Simulation summary

Q: What does PBE give for TiW2 [Fmmm]?
A: The ρ is 14.22 g/cm^3, the mean nearest-neighbour (NN) spacing is 2.742 Å, the unit-cell edge length a is 3.175 Å, the b lattice parameter is 4.526 Å, the c lattice constant is 13.51 Å and the mean Ti-site bond distance (CN = 8) is 2.766 Å.

Task: estimate the PBE result for CaZn5O6 [P-4m2].
Answer: ρ 4.860 g/cm^3, mean nearest-neighbour (NN) spacing 2.032 Å, unit-cell edge length a 3.367 Å, c lattice constant 13.95 Å and mean Ca-site bond distance (CN = 4) 2.212 Å

Task: estimate the r2SCAN result for Mg3Zr2O7 [Cmc2_1].
Answer: ρ 4.480 g/cm^3, mean nearest-neighbour (NN) spacing 2.015 Å, unit-cell edge length a 18.67 Å, b lattice parameter 5.361 Å, c lattice constant 5.441 Å and mean Zr-site bond distance (CN = 6) 2.107 Å

Q: What does PBEsol give for ordered Sn0.5Ge0.5Se [R-3m]?
A: The ρ is 6.081 g/cm^3, the mean nearest-neighbour (NN) spacing is 2.845 Å, the unit-cell edge length a is 4.063 Å, the c lattice constant is 20.01 Å and the mean Se-site bond distance (CN = 6) is 2.880 Å.

Task: estimate the PBE result for NiAgIn [P63/mmc].
Answer: ρ 9.112 g/cm^3, mean nearest-neighbour (NN) spacing 2.703 Å, unit-cell edge length a 4.595 Å, c lattice constant 5.609 Å and mean Ag-site bond distance (CN = 11) 2.870 Å

Task: estimate the PBEsol result for Ge3N4 [I-43d].
Answer: ρ 5.766 g/cm^3, mean nearest-neighbour (NN) spacing 1.848 Å, unit-cell edge length a 6.808 Å and mean Ge-site bond distance (CN = 4) 1.848 Å
In the lab, Ge3N4 (rhombohedral, R-3) shows a density of 5.25 g/cm³ (pycnometry).

Q: What does PBE give for Ba2ZrPbO6 [P4/mmm]?
A: The ρ is 7.047 g/cm^3, the mean nearest-neighbour (NN) spacing is 2.301 Å, the unit-cell edge length a is 4.294 Å, the c lattice constant is 8.550 Å and the mean Pb-site bond distance (CN = 6) is 2.163 Å.

Task: estimate the PBE result for LaLuAl2O6 [Imm2].
Answer: ρ 7.167 g/cm^3, mean nearest-neighbour (NN) spacing 1.994 Å, unit-cell edge length a 5.338 Å, b lattice parameter 7.545 Å, c lattice constant 5.337 Å and mean Lu-site bond distance (CN = 5) 2.303 Å

Q: What does PBEsol give for KLaNbTiO6 [F-43m]?
A: The ρ is 5.604 g/cm^3, the mean nearest-neighbour (NN) spacing is 2.128 Å, the unit-cell edge length a is 7.892 Å and the mean Nb-site bond distance (CN = 6) is 1.987 Å.

Task: estimate the rev-vdW-DF2 result for Nb2Sn2S5Se3 [Cm].
Answer: ρ 4.846 g/cm^3, mean nearest-neighbour (NN) spacing 2.519 Å, unit-cell edge length a 24.33 Å, b lattice parameter 3.599 Å, c lattice constant 6.641 Å and β (conventional cell) 104.8 degrees

Q: What does PBE give for Li2MgMn3O8 [R-3m]?
A: The ρ is 3.897 g/cm^3, the mean nearest-neighbour (NN) spacing is 1.928 Å, the unit-cell edge length a is 5.770 Å, the c lattice constant is 14.68 Å and the mean Mg-site bond distance (CN = 6) is 2.067 Å.

Q: What does PBEsol give for SbNbSe4 [Cmmm]?
A: The ρ is 5.601 g/cm^3, the mean nearest-neighbour (NN) spacing is 2.590 Å, the unit-cell edge length a is 9.116 Å, the b lattice parameter is 9.186 Å, the c lattice constant is 3.756 Å and the mean Se-site bond distance (CN = 3) is 2.671 Å.